Simulation summary

Compound & Space group & Case & Theory & Remark & Result & experiment \\
\hline
amorphous Si3N4 surface with 4.3 NH2 nm⁻² and 4.3 NH nm⁻² & - & bis(ethylcyclopentadienyl)ruthenium adsorbed on a full inhibitor layer of 2,2,6,6-tetramethyl-3,5-heptanedione (enol) (bound by Hthd + NH2* → C11H19O2* + NH3; 1.7 per nm²), surface cell area 1.16 nm² & transition-state theory on optB88-vdW//r2SCAN+rVV10 & not checked against measurements; one patch of a glass that a learned potential made; the slab has a lower form; with estimated vibrations & Arrhenius activation energy of molecular desorption (250 °C) 0.97 eV; log10 of the rate constant of molecular desorption in s⁻¹ (150 °C) 6.7; log10 of the rate constant of molecular desorption in s⁻¹ (250 °C) 8.9; log10 of the rate constant of molecular desorption in s⁻¹ (350 °C) 10.4 & - \\
formation of the Rh(NH2)⁺/Cl⁻ ion pair in electron collisions with free RhCl(NH2) molecules & - & - & ωB97M-V//ωB97X-D3(BJ) & not checked against measurements; a ground state's spin is unsure & thermochemical threshold energy at 0 K 7.30 eV & - \\
B20 RhGe & P213 & r2SCAN structure & PBEsol & - & mean Fermi velocity 3.44 ×10⁵ m/s & - \\
polar orthorhombic (Pca21) HfO2 with Si on 12.5% of the cation sites, with the dopants filling adjacent cation planes in turn, normal to the polar phase's a axis & - & stress-free, Hf28Si4O64 cell, lowest unconstrained path found for polarization reversal in 32 formula units & HSE06 on r2SCAN+rVV10 geometries & the saddle is unconfirmed & calculated band gap (at the transition state) 5.81 eV & - \\
ZrO2/SiO2 on Si(001) & - & model's 13 Si atoms bonded to four O in the amorphous SiO2 on the channel's upper face in a stack & PBEsol on HSE06 geometries & atoms' shifts narrowly missed their lab check; one small model of the interface; the frozen core made Si's shifts 12% too large in test molecules; includes this model's interface dipole & mean initial-state Si 2p binding-energy shift (relative to the mean line inside the Si) 1.38 eV; lowest initial-state Si 2p binding-energy shift (relative to the mean line inside the Si) 0.91 eV; highest initial-state Si 2p binding-energy shift (relative to the mean line inside the Si) 1.80 eV & - \\
[Au(NH3)(H2O)3]³⁺ + NH3 ⇌ [Au(NH3)2(H2O)2]³⁺ + H2O in water & - & - & LC-ωPBE-D3(BJ)/SMD//B3LYP-D4 with no outer waters & the same calculation in ωB97M-V/SMD missed its lab check; the method's mean absolute error on like measurements is 8.8 log units & log10 of the binding constant at 25 °C 21.1 & - \\
adsorbate-free GaN(11-20) & - & reaction Be (adatom) + Ga (top layer) → Be (top layer) + Ga (adatom) (incorporation of an adatom), 1.14 nm² supercell & r2SCAN+rVV10 & - & mean length of the Be atom's bonds to the host (as an adatom) 2.33 Å; mean length of the Be atom's bonds to the host (in the top layer) 1.67 Å & - \\
freestanding ZrO2 thin film with (111) surfaces and 8 cation layers derived from the cubic P-43m structure & - & pristine surface, fixed symmetry & LDA on r2SCAN+rVV10 geometries & not checked against measurements & energy of the crystal that it was cut from relative to the bulk monoclinic (P21/c) phase 65.1 meV per cation & - \\
TaAs & I41md & free-standing 0.69 nm thick (100) film, 4 atomic layers & r2SCAN & - & density of states at the Fermi level 0.186 states/(eV atom) & - \\
InP(100)-(2×2), ending in P dimers with one H each & - & etch step *PH + HI(g) → I (on 1 P) + *PH-H (HI splitting its H-I bond), 1.39 nm² supercell & r2SCAN+rVV10 & not checked against measurements & adsorption energy before reaction (negative if bound) -0.35 eV; reaction energy (from the separated reactants to the product) 0.54 eV & - \\
formation of the RuI(CO)3⁺/I⁻ ion pair in electron collisions with free RuI2(CO)3 molecules & - & - & ωB97M-V//ωB97X-D3(BJ) & not checked against measurements & thermochemical threshold energy at 0 K 6.88 eV & - \\
gas-phase abstraction Ru(CH2CHCHCH2)(PhEt) + CH3 → Ru(cyclo[C(CH2CH2)CHCHCHCHCH])(CH2CHCHCH2) + CH4 & - & PhEt: ethylbenzene & ωB97X-D3(BJ) & - & activation entropy at 298 K and 1 bar (from separated reactants, doublet path) -149.4 J/(mol K); zero-point contribution to the activation enthalpy (from separated reactants, doublet path) -1.7 kJ/mol & - \\
polar orthorhombic (Pca21) ZrO2 with Mg on 3.12% of the cation sites and compensating vacancies on 1.56% of the O sites & - & (111) thin film under +2% epitaxial strain, equal biaxial, one Zr31MgO63 SQS supercell, single-domain, Cartesian 1 along the longest lattice vector of the polar cell, 3 along +P with fluorite as the zero of polarization & r2SCAN & not checked against measurements & piezoelectric constant e33 -1.28 C/m²; piezoelectric constant e31 -2.70 C/m²; piezoelectric constant e32 -2.05 C/m²; piezoelectric constant e15 -0.40 C/m²; piezoelectric constant e24 0.74 C/m² & - \\
gas-phase reaction Zr(NMe2)3(OEt) → ZrH(NMe2)3 + MeCHO & - & - & transition-state theory on CCSD(T)//PBE0-D3(BJ) & not checked against measurements; the saddle lies below the separated products & log10 of the high-pressure rate constant in s⁻¹ (200 °C) -10.6; log10 of the high-pressure rate constant in s⁻¹ (300 °C) -6.5; log10 of the high-pressure rate constant in s⁻¹ (400 °C) -3.5 & - \\
Hf5ZnSb3 & P63/mcm & r2SCAN structure & r2SCAN & - & mean Fermi velocity 4.04 ×10⁵ m/s & - \\
[PdCl3(H2O)]- (solvent: water) & - & singlet, square-planar structure & ωB97M-V/SMD//B3LYP-D4 with no outer waters & - & intrinsic atomic orbital charge on Pd 0.74 e; mean intrinsic atomic orbital charge per Cl ligand -0.63 e; intrinsic atomic orbital charge on the water ligand 0.15 e; intrinsic atomic orbital charge on the most positive H 0.435 e & - \\
the gas-phase dissociative ionization e⁻ + ZrCp(NMe2) → ZrCp + NMe2⁺ + 2 e⁻ & - & - & r2SCAN-D4//ωB97X-D3(BJ) & not checked against measurements; a ground state's spin is unsure; the ion is taken intact, though it has a lower isomer & thermochemical threshold energy at 0 K 12.22 eV & - \\
diamond cubic Si & Fd-3m & Pt on Si's site & G₀W₀@r2SCAN + r2SCAN relaxation energies & not converged with the cell's size; spin-orbit coupling matters here, and is left out; less sure for a partly filled d or f shell; not checked against measurements & transition level above valence band (+1/0) 0.52 eV; transition level above valence band (0/-1) 0.97 eV & Si (Fd-3m): defect level above the valence band = 0.31 eV (for Pt, donor, 0/+, substitutional), defect level above the valence band = 0.42 eV (for Pt, acceptor, lower of two levels) \\
H2O + SiH(OSiH3)3 reaction yielding Si(OH)(OSiH3)3 + H2 in water & - & non-ionized species at 1 mol·L⁻¹ in pure water, solvent not modeled explicitly & DLPNO-CCSD(T)/CBS//B3LYP-D4 plus ωB97M-V/SMD solvation & checked against only a few measurements & Gibbs energy of reaction at 25 °C -84.3 kJ/mol & - \\
a-InGaZnO (In:Ga:Zn = 2:1:1) & - & O atom (bonded to 1 In, 1 Ga and 2 Zn at 1.88 to 2.15 Å), defect-free quenched configuration #7 & r2SCAN with semicore states & such values missed their lab check; a learned potential made the glass & quadrupole coupling C_Q of ¹⁷O -2.64 MHz & - \\
the reaction Mo(CO)3* → Mo(CO)2* + CO* on Mo(321) & - & - & harmonic transition-state theory on rev-vdW-DF2 & this method missed its lab check on barriers & log10 of the forward rate constant in s⁻¹ (200 °C) 8.6; log10 of the forward rate constant in s⁻¹ (300 °C) 9.4; log10 of the forward rate constant in s⁻¹ (400 °C) 9.9; log10 of the backward rate constant in s⁻¹ (300 °C, per site at unit coverages) 7.0 & - \\
dissociative electron attachment to gas-phase GaOI yielding GaI⁻ + O & - & - & ωB97M-V//ωB97X-D3(BJ) & not checked against measurements & thermochemical threshold energy at 0 K 2.57 eV & - \\
the gas-phase dissociation Sn(allyl)Cl3 → Sn(allyl)Cl2 + Cl & - & - & r2SCAN-D4//ωB97X-D3(BJ) & not checked against measurements & bond dissociation energy at 0 K 3.42 eV & - \\
La,Ta co-doped antipolar orthorhombic Pbca HfO2 with 12.5% La and 12.5% Ta on the cation sites & - & zero stress, one Hf24La4Ta4O64 special quasirandom structure (SQS) & PBEsol & not checked against measurements; the polar phase is strongly distorted & energy relative to the polar Pca21 phase -7.5 meV per formula unit & - \\
one Cr atom on a free-standing octahedral (1T) HfSe2 monolayer missing one Se atom from the upper face and a nearest Se atom from the lower face & - & - & rev-vdW-DF2 on r2SCAN+rVV10 geometries & the same calculation in r2SCAN+rVV10 missed its lab check; the empty opening is metastable & binding energy (at its deepest site, against the free atom, positive if bound) 2.70 eV; energy relative to the free atom (at the transition state for passing through) -1.77 eV; energy relative to an adatom on the pristine sheet (at its deepest site) -0.27 eV; energy relative to an adatom on the pristine sheet (at the transition state for passing through) 0.66 eV & - \\
vitreous AlN & - & reaction Al-N + HCl → Al-Cl + H-N of one molecule with one Al-N bond, at one 1.86 Å bond picked for a low transition state and for a low product, with the attacked Al bonded to 4 N, and the leaving N to 4 Al at angles of 86°, 107° and 162° to the bond & PBE0-D3(BJ) on r2SCAN+rVV10 geometries & the same calculation in r2SCAN+rVV10 missed its lab check on reaction energies; a learned potential made the glass; other bonds change too; the search is unsure in glasses with a metal; the molecule falls apart with no barrier; the attacked bond doesn't fully break & reaction energy (from the free gas and the empty glass, negative if favourable) -1.08 eV & - \\
gaseous OsMe & - & name: methylosmium & B2GP-PLYP-D3(BJ)//ωB97X-D3(BJ) & not checked against measurements & vertical ionization energy 7.79 eV; adiabatic ionization energy 7.83 eV & - \\
otherwise H-covered 4H-SiC(0001) & - & reaction CH3* + H* → CH2* + H2(g) (elimination from an adsorbed fragment; the group's H leaves with the other site's H, and its C atom bonds to that site) at two neighbouring top atoms (Si-CH3 and Si-H), 0.98 nm² cell & r2SCAN+rVV10 & - & change in the cell's outward dipole (at the transition state, from the surface before the step) -0.02 e Å; change in the cell's outward dipole (after the step, with any gaseous product gone, from the surface before the step) 0.03 e Å & - \\
underdense amorphous InGaZnO4 of density 5.53 g/cm³ & - & metal atom (of those within 4 Å) whose 1s level changes most at an O vacancy (charge +2) & LAK ΔSCF on r2SCAN geometries & not checked against measurements; a learned potential made the glass; without the cell's charged background, about 0.2 eV higher per unit of positive charge; some sites include a lasting rearrangement of the glass & core-level In 3d binding-energy shift (relative to its element's mean in the defect-free film, mean over the 7 sites where it's bonded to 4 O) 0.64 eV; core-level In 3d binding-energy shift (relative to its element's mean in the defect-free film, mean over the 6 sites where it's bonded to 5 O) 0.36 eV; core-level Zn 2p binding-energy shift (relative to its element's mean in the defect-free film, mean over 8 sites where that is Zn) 0.83 eV; core-level Zn 2p binding-energy shift (relative to its element's mean in the defect-free film, lowest of 8 sites where that is Zn) 0.57 eV; core-level Zn 2p binding-energy shift (relative to its element's mean in the defect-free film, highest of 8 sites where that is Zn) 1.14 eV & - \\
adlayer of Cp on Ni/Si-terminated NiSi(010) (axes b < a < c) & - & supercell area of 1.73 nm² & rev-vdW-DF2 & - & work function (2.3 per nm²) 3.63 eV; mean Bader charge per adsorbate (2.3 per nm²) -1.43 e; work function (2.9 per nm²) 3.68 eV; mean Bader charge per adsorbate (2.9 per nm²) -1.40 e; work function (3.5 per nm²) 3.87 eV; mean Bader charge per adsorbate (3.5 per nm²) -1.60 e & - \\
ZnO (P63mc) with Hf on 6.25% of the Zn sites (2.6×10²¹ cm⁻³) & - & periodic array of neutral dopants, at the undoped r2SCAN lattice, no spin-orbit coupling & TASK on r2SCAN geometries & the same calculation in HSE06 missed its lab check & Fermi level above the valence band edge 4.026 eV; rise of the absorption edge 2.317 eV; optical effective mass of the electrons 0.685 m_e; unscreened plasma energy 3.26 eV & - \\
α-quartz SiO2 & P3221 & Ge on Si's site next to Ge on Si's site, charge -1, spin 1/2, about C1 symmetry, nucleus: Ge with 4 O at 1.79 to 1.92 Å, part of the defect and with the most spin & HSE06 & this charge is never the stable one; the sign means little, as η is near 1 & quadrupole coupling eQVzz/h of ⁷³Ge -31.8 MHz; field-gradient asymmetry η 0.98 & - \\